Computed values

| formula | case | functional | remark | oxygen K-edge photoabsorption cross section at peak 1 of 5 [Mb] | oxygen K-edge photoabsorption cross section at peak 2 of 5 [Mb] | O K-edge absorption cross section at the 3rd of 5 peaks [Mb] | O K-edge NEXAFS peak height (absolute cross section, 4th of 5 peaks) [Mb] | O K-edge NEXAFS peak height (absolute cross section, 5th of 5 peaks) [Mb] |
|---|---|---|---|---|---|---|---|---|
| amorphous InGaZnO4 (cooled at 270 K/ps) | O atom (neighbours Zn at 1.93 Å (which has 4 O), Zn at 1.94 Å (3 O), Zn at 1.98 Å (4 O), In at 2.34 Å (6 O)), defect-free, quenched sample 6, 1 eV broadening, energy scale calibrated to ZnO's measured peak | LAK with a full core hole on r²SCAN geometries | not checked against measurements; a learned potential made the glass | 1.13 | 0.81 | 0.44 | 0.47 | 0.47 |